{"formula": "orthorhombic YAgSi", "sg": "#62", "case": "(100) face, 14.1 Å thick film", "xc": "DFT-LDA", "density of states within about 0.2 eV of the Fermi level [states/eV per atom]": 0.372}
{"formula": "tetragonal TiCo4Ge6", "sg": "#121", "case": "(100) face, 9.1 Å thick film", "xc": "hybrid DFT (HSE06)", "density of states within about 0.2 eV of the Fermi level [states/eV per atom]": 0.180, "spin polarisation near the Fermi level [%]": -2.36, "largest spin moment on one atom [μB]": 1.972}
{"formula": "tetragonal In2GaTe2Se", "sg": "#107", "xc": "r2SCAN+D4", "density of states within about 0.2 eV of the Fermi level [states/eV per atom]": 0.433}
{"formula": "monoclinic AgAl", "sg": "#11", "case": "(001) face, 19.9 Å thick film", "xc": "DFT (r2SCAN)", "density of states within about 0.2 eV of the Fermi level [states/eV per atom]": 0.242}
{"formula": "rhombohedral Ru3PtAl4", "sg": "#166", "case": "(11-20) face, 8.4 Å thick film", "xc": "r2SCAN+SOC", "density of states within about 0.2 eV of the Fermi level [states/eV per atom]": 0.515}
{"formula": "awaruite (Ni3Fe)", "xc": "optPBE-vdW", "density of states within about 0.2 eV of the Fermi level [states/eV per atom]": 0.782, "mean Fermi velocity [10⁵ m/s]": 2.777, "spin polarisation near the Fermi level [%]": -61.31, "largest spin moment on one atom [μB]": 2.804, "lab value": "ordered moment 2.97 μB (Cu3Au type, for Fe, ordered, neutron diffraction)"}
{"formula": "trigonal Co3CuAl2", "sg": "#156", "case": "(11-20) face, 6.5 Å thick film", "xc": "DFT (PBEsol)", "density of states within about 0.2 eV of the Fermi level [states/eV per atom]": 0.926, "spin polarisation near the Fermi level [%]": -42.44, "largest spin moment on one atom [μB]": 1.513}
{"formula": "cubic YbPt3", "sg": "#221", "xc": "DFT (PBEsol)", "density of states within about 0.2 eV of the Fermi level [states/eV per atom]": 5.105, "mean Fermi velocity [10⁵ m/s]": 0.755}
{"formula": "MnFeCoNi", "sg": "I-4m2", "case": "(100) surface, 5.2 Å film", "xc": "HSEsol", "density of states within about 0.2 eV of the Fermi level [states/eV per atom]": 0.197, "spin polarisation near the Fermi level [%]": 26.54, "largest spin moment on one atom [μB]": 4.193}
{"formula": "hexagonal ZrO", "sg": "#189", "case": "(10-10) face, 12.1 Å thick film", "xc": "HISS", "density of states within about 0.2 eV of the Fermi level [states/eV per atom]": 0.329}
{"formula": "tetragonal TaNb2W3", "sg": "#123", "xc": "r2SCAN+SOC", "density of states within about 0.2 eV of the Fermi level [states/eV per atom]": 0.678}
{"formula": "tetragonal Ti3Fe2Ga", "sg": "#123", "case": "(110) face, 4.1 Å thick film", "xc": "DFT (r2SCAN)", "density of states within about 0.2 eV of the Fermi level [states/eV per atom]": 0.849}